First-principles data

formula & symmetry & case & method & change in volume [%] \\
\hline
InGa₆As₇ & #160 & at 2 GPa & PBEsol & -2.792 \\
2H-WSe₂ & #194 & at 4 GPa & rev-vdW-DF2 & -6.725 \\
In2PAs & P-4m2 & at 1 GPa & PBEsol & -1.519 \\
Co₃NiCu₃Zn & #187 & at 6 GPa & PBEsol & -2.854 \\